Computed values

Q: What does DFT-r2SCAN give for Y3Rh4In [P4/mmm]?
A: The real permittivity ε′ at 633 nm is -3.1 and the optical dielectric constant (imaginary part, 633 nm) is 14.

Task: estimate the DFT-r2SCAN result for FeCuZn [I4mm].
Answer: real permittivity ε′ at 633 nm -8.1 and optical dielectric constant (imaginary part, 633 nm) 11

Q: What does DFT-r2SCAN give for Ba2Pd3ZnGa4 [No. 115]?
A: The real permittivity ε′ at 633 nm is -11 and the optical dielectric constant (imaginary part, 633 nm) is 17.

Task: estimate the DFT-r2SCAN result for La2ScCu2 [No. 127].
Answer: real permittivity ε′ at 633 nm -7.0 and optical dielectric constant (imaginary part, 633 nm) 10

Q: What does DFT-r2SCAN give for Mg4Ir2Au [No. 139]?
A: The real permittivity ε′ at 633 nm is -0.37 and the optical dielectric constant (imaginary part, 633 nm) is 17.

Task: estimate the r²SCAN+rVV10 result for GeSiTe3 [P-31m].
Answer: real permittivity ε′ at 633 nm 12 and optical dielectric constant (imaginary part, 633 nm) 7.7

Q: What does DFT-r2SCAN give for NiAu5In4 [No. 12]?
A: The real permittivity ε′ at 633 nm is -13 and the optical dielectric constant (imaginary part, 633 nm) is 17.

Task: estimate the DFT-r2SCAN result for NaPd2Ge2 [No. 139].
Answer: real permittivity ε′ at 633 nm -6.8 and optical dielectric constant (imaginary part, 633 nm) 11

Q: What does DFT-r2SCAN give for La2RhSn2 [No. 12]?
A: The real permittivity ε′ at 633 nm is 5.6 and the optical dielectric constant (imaginary part, 633 nm) is 16.

Q: What does DFT-r2SCAN give for ScTiGe [I4/mmm]?
A: The real permittivity ε′ at 633 nm is 5.5 and the optical dielectric constant (imaginary part, 633 nm) is 18.

Q: What does DFT-r2SCAN give for HfZr9Sn2 [P4/mmm]?
A: The real permittivity ε′ at 633 nm is -2.2 and the optical dielectric constant (imaginary part, 633 nm) is 20.

Q: What does DFT-r2SCAN give for La7Rh3 [No. 186]?
A: The real permittivity ε′ at 633 nm is -6.8 and the optical dielectric constant (imaginary part, 633 nm) is 20.

Q: What does DFT-r2SCAN give for Ta4Nb4Pd [I4/mmm]?
A: The real permittivity ε′ at 633 nm is -9.1 and the optical dielectric constant (imaginary part, 633 nm) is 24.

Q: What does r²SCAN+rVV10 give for AuGe2Se2 [C2/m]?
A: The real permittivity ε′ at 633 nm is 12 and the optical dielectric constant (imaginary part, 633 nm) is 16.

Task: estimate the DFT-r2SCAN result for SrC8 [No. 70].
Answer: real permittivity ε′ at 633 nm -6.1 and optical dielectric constant (imaginary part, 633 nm) 2.9

Task: estimate the DFT-r2SCAN result for MgNi4P3 [No. 123].
Answer: real permittivity ε′ at 633 nm -2.0 and optical dielectric constant (imaginary part, 633 nm) 9.2

Task: estimate the DFT-r2SCAN result for La5Al [Cmmm].
Answer: real permittivity ε′ at 633 nm -16 and optical dielectric constant (imaginary part, 633 nm) 23

Q: What does DFT-r2SCAN give for Ca3Au9Sb2 [No. 71]?
A: The real permittivity ε′ at 633 nm is -9.7 and the optical dielectric constant (imaginary part, 633 nm) is 19.

Task: estimate the DFT-r2SCAN result for V3Mo2Pd [No. 123].
Answer: real permittivity ε′ at 633 nm -11 and optical dielectric constant (imaginary part, 633 nm) 31

Task: estimate the r²SCAN+rVV10 result for Y8ZnTe4Se3 [No. 166].
Answer: real permittivity ε′ at 633 nm -0.25 and optical dielectric constant (imaginary part, 633 nm) 5.9

Q: What does DFT-r2SCAN give for Cu2Au6Al [No. 12]?
A: The real permittivity ε′ at 633 nm is -13 and the optical dielectric constant (imaginary part, 633 nm) is 6.8.

Task: estimate the DFT-r2SCAN result for Zr10Ga6N [No. 162].
Answer: real permittivity ε′ at 633 nm 3.3 and optical dielectric constant (imaginary part, 633 nm) 19

Q: What does DFT-r2SCAN give for Ba2InAl [No. 44]?
A: The real permittivity ε′ at 633 nm is 4.3 and the optical dielectric constant (imaginary part, 633 nm) is 15.

Task: estimate the DFT-r2SCAN result for Mg2PdAu [No. 123].
Answer: real permittivity ε′ at 633 nm -14 and optical dielectric constant (imaginary part, 633 nm) 8.4